Computed values

| Crystal | Symmetry | System | Functional | Remark | Result |
|---|---|---|---|---|---|
| Rb2FCl | P4/mmm, tetragonal | - | PBE | doubtful | harmonic mean of the directional hole effective masses 4.384 m_e |
| Hg2Zn3S4Se | Imm2, orthorhombic | - | PBE | - | harmonic mean of the directional hole effective masses 0.161 m_e |
| Ge2N2O | Cmc21 | +3% biaxial strain in the (001) plane | PBE | doubtful | harmonic mean of the directional hole effective masses 2.654 m_e; E_strain 15.04 meV per atom |
| Sn3S5Se | P3m1, trigonal | +3% [0001] uniaxial strain, lateral dimensions fixed | PBE+D3(BJ) | - | harmonic mean of the directional hole effective masses 0.520 m_e; E_strain 1.287 meV per atom; applied uniaxial stress (σ > 0 for tension) 0.769 GPa |
| HfWO5 | Pm | +2.4% shear strain between [010] and [001] | PBEsol | - | harmonic mean of the directional hole effective masses 2.156 m_e; E_strain 1.051 meV per atom; τ 1.117 GPa |
| rock-salt SrS | Fm-3m, cubic | 3 GPa | TASK | - | harmonic mean of the directional hole effective masses 0.624 m_e |
| TaVO5 | P2_1/m, monoclinic | [100], [010] shear strain component = +1.2% | optB88-vdW | doubtful: the cell may not be fully relaxed | harmonic mean of the directional hole effective masses 2.645 m_e |
| MoSeTe | R3m | +1.5% shear strain between [1-100] and [0001] | PW91 | - | harmonic mean of the directional hole effective masses 1.031 m_e |